DFT results

We ran DFT (r2SCAN) on Ba4Zr4Al14Te in P-3m1 and found that its density is 3.72 g/cm³, its energy above competing phases is 98 meV/atom, its cohesive energy is 4.15 eV/atom and its states at Fermi level is 0.51 per eV per atom.
When B19 WIr is calculated with DFT (r2SCAN), the density is 20.99 g/cm³, the cohesive energy is 7.85 eV/atom and the states at Fermi level is 0.593 per eV per atom.